bare TiN(100) surface versus an amorphous HfO2 surface with 6.7 OH per nm², initial uptake of tetrakis(dimethylamido)hafnium after the inhibitor (dimethylamino)trimethylsilane (100 Pa; a layer with a one-molecule gap in each cell wherever it stays), precursor supplied at 10 Pa; transition-state theory on r2SCAN+rVV10 (no better than guessing on published processes) (remark: this method missed its lab check on sticking probabilities; first steps on ideal surfaces, not a film's selectivity; one patch of a glass that a learned potential made; this approach missed its lab check on selectivity; uptake on HfO2 is rough; uptake on TiN(100) may be too high); lg of the uptake rate on TiN(100) relative to that on HfO2, at 150 °C: 0.0; lg of the uptake rate on TiN(100) relative to that on HfO2, at 250 °C: 0.0